crystal, space group, theory, result
Li3BaMnN3, R-3, r2SCAN, m_e* 3.50 m0
Ca-Pt-Ag-Al compound CaPtAgAl5, "Imm2, #44", r2SCAN, density of states at the Fermi energy including spin-orbit interaction 0.26 per eV per atom
thallium calcium uranium selenide Tl2Ca2USe6, "C2/m, #12", r²SCAN+rVV10 shifted to the HSE06 gap, 589 nm refractive index along an indicatrix axis inclined at 6° to a 2.77; refractive index n for 589 nm light polarised almost normal to the a–b plane 2.99; RI at 589 nm (along b) 3.00
Ba-Zn-In compound Ba2Zn5In3, "P-4m2, #115", r2SCAN, electric field gradient V_zz at Ba 1.68 ×10²¹ V/m²; electric field gradient asymmetry η at the barium nucleus 0.92; size of the Ba NMR quadrupolar coupling C_Q 9.61 MHz; highest ν_NQR(Ba) 5.44 MHz
Mo-Ni-Rh-Pt compound MoNiRhPt, "I-4m2, #119", r2SCAN, electronic density of states at the Fermi level N(E_F) 0.73 per eV per atom
weberite-type AlZnAg2F7, -, HSE06, calculated smallest direct gap 3.92 eV; calculated electronic band gap E_g with SOC included 3.81 eV
Pd2Ni2TiZrHfAs4, "Pm, #6", r2SCAN, stiffness matrix element C11 203 GPa; stiffness matrix element C12 107 GPa; stiffness matrix element C13 91.3 GPa; stiffness matrix element C22 217 GPa; stiffness matrix element C23 106 GPa; stiffness matrix element C33 253 GPa
Zn2TiO4, C2, r2SCAN, distance between the nearest titanium and oxygen atoms 1.89 Å; distance between the nearest zinc and oxygen atoms 1.95 Å